crystal  symmetry  functional  net magnetic moment μ [μB per atom]
Mo3Si4  I4/mmm  DFT (PBEsol)  0.00